Simulation summary

orthorhombic Ge2Y (Fddd, no. 70) by DFT (PBEsol) → density of electronic states g(E) within roughly 0.4 eV on either side of the Fermi level 0.354 states/eV per atom, max. Γ phonon freq. (computed cell) 235.2 cm^-1
orthorhombic TiW2 (Cmmm, no. 65), same cell size and shape as W2Mo by DFT (PBEsol) → λ 0.600, electron MFP at 300 K 4.990 nm
NbRu5Si4 (P4/mmm) by DFT-LDA → density of electronic states g(E) within roughly 0.2 eV on either side of the Fermi level 0.399 states/eV per atom
tetragonal YVO4 (yttrium orthovanadate) (I4_1/amd, no. 141) by DFT (PBEsol) → formation energy -3.13 eV/atom
tetragonal MnNb10Re (I4/mmm, no. 139) by DFT (r2SCAN) → unit-cell parameter a 4.553 Å, length of lattice vector c 19.78 Å, calculated density 9.479 g cm⁻³, average nearest-neighbor distance ⟨d_NN⟩ 2.785 Å
Cs2AsBr5 (I4mm) by BLYP → m_e* 1.14 mₑ
cubic SiTi3 (Pm-3m, no. 221) by hybrid DFT (HSE06) (remark: doubtful: it includes the strain energy of another functional's geometry) → formation energy -0.44 eV/atom
hexagonal Co2NbRu3 (P-6m2, no. 187) by DFT (r2SCAN) → average volume per atom 13.5 Å³ per atom
trigonal Cd3Mg3Se2Te4 (P3m1, no. 156), under biaxial strain of +0.5% in the (0001) plane by DFT (PBEsol) → elastic strain energy 0.335 meV atom⁻¹, mean in-plane normal stress in the tension-positive convention 0.342 GPa
Be2Mg2STe3 (Pmm2) by HISS → bulk modulus K 55 GPa
SrMg3Cu2 (P6/mmm) by OFR2 → formation energy -0.04 eV/atom
LaNiGe (I41md) by PET-OMat-S (machine-learned potential) → formation energy -0.73 eV/atom
monoclinic GeO8Sc4 (C2/m, no. 12) by DFT (PBEsol) (remark: doubtful) → hole effective mass (harmonic mean over directions) 6.345 mₑ
triclinic AsB4InPSb3 (P1, no. 1) by PET-OMAD-S (machine-learned potential) → average volume per atom 17.8 Å³ per atom
hexagonal Co3Ga2Sr (P6/mmm, no. 191) by PBEsol+DMFT → highest long-lived on-site d-electron moment in the paramagnetic (PM) phase 0.549 μ_B, max. d-shell μ_inst 1.451 μ_B, quasiparticle mass enhancement 2.250
tetragonal GeNi2PdPtSi (P4mm, no. 99), ε = -2.4% along [110], all other strain components zero by DFT (r2SCAN) → average nearest-neighbor distance ⟨d_NN⟩ 2.334 Å, d_min(Pt–first shell) 2.457 Å, longest Pt bond length in the first coordination shell 3.033 Å
Cs2Y2S3Te (P3m1), -4.5% biaxial strain in the (0001) plane, other dimensions held by MACE-MPA-0 (machine-learned potential) → elastic strain energy 37.80 meV atom⁻¹, mean in-plane normal stress in the tension-positive convention -4.642 GPa
orthorhombic CdMgSe4Zn2 (Amm2, no. 38) by r2SCAN+D3(BJ) → hole effective mass (harmonic mean over directions) 0.343 mₑ
rhombohedral ordered Sn0.5Ge2.5Pb (R3m, no. 160) by DFT (r2SCAN) → calculated density 6.382 g cm⁻³, average nearest-neighbor distance ⟨d_NN⟩ 2.588 Å, unit-cell parameter a 3.997 Å, length of lattice vector c 50.55 Å, ⟨d⟩ from the Pb site to its 4 NNs 3.189 Å
Y6AlGaSe4 (C2/m) by AM05 (remark: doubtful: it includes the strain energy of another functional's geometry) → formation energy -1.37 eV/atom
hexagonal Al2B6Sc (P6/mmm, no. 191) by hybrid DFT (HSE06) → calculated band gap 0.00 eV
MgZn2SeTe2 (P3m1), +3.6% uniaxial strain along [0001] by DFT (r2SCAN) → average lattice thermal conductivity at 300 K 6.114 W/(m·K), phonon thermal conductivity perpendicular to the c-axis at 300 K 6.313 W/(m·K), lattice thermal conductivity κ_L along c at 300 K 5.717 W/(m·K), isotropic average of the lattice thermal conductivity tensor at 300 K in the absence of isotopic disorder 6.327 W/(m·K)
Ru3As2 (P-3m1) by hybrid DFT (HSE06) → calculated band gap 0.00 eV
orthorhombic Mg2C3 (magnesium sesquicarbide) (Pnnm, no. 58), under biaxial strain of -2.4% in the (001) plane by DFT (PBEsol) → lowest zone-center optical phonon frequency (negative if imaginary) 97.47 cm^-1, ⟨ε_∞⟩ 5.631, long-wavelength index of refraction (isotropic average) 2.373